[DFT (r2SCAN)] HfPt2(100) (space group No. 139), 8.6 Å thick: work function = 4.1 eV